## O$_2$Pt$_2$SSe (Pm)
rVV10 results
V/N: 15.3 Å^3/atom